DFT results

Compound  Space group  System  Theory  Result
intermetallic Hf₆FeBi₂  No. 189  -  r²SCAN  volumetric mass density 13.31 g/cm^3; ΔE vs. competing phases 14 meV/atom; cohesive energy 5.47 eV per atom; density of states at the Fermi energy 0.66 per eV per atom
LiNbO3-type MnSnO₃  -  -  r²SCAN+U  volumetric mass density 6.23 g/cm^3; ΔE vs. competing phases 14 meV/atom
RbZnP  P63/mmc  -  r²SCANh  calculated bandgap energy 1.55 eV
RbSeH  No. 129  -  r²SCAN+rVV10  cell volume per atom 25.4 Å³ per atom
Hg₈Sb₃O₄F₁₅  No. 2  gap: G0W0, wavelength: 589, thickness: 500  r²SCAN with independent particles and G0W0's gap, at 589 nm  refractive index at 589 nm (for photon energies below the direct gap) 1.86; birefringence at 589 nm (if below the direct band gap) 0.278
sodium gallium silicide NaGaSi  No. 129  -  r²SCAN  net spin moment 0.00 μ_B/atom
In  No. 12  -  r²SCAN+rVV10  E_f 0.00 eV per atom
Tl2TiO3  P-1  -  r²SCAN+rVV10  E_f -2.06 eV per atom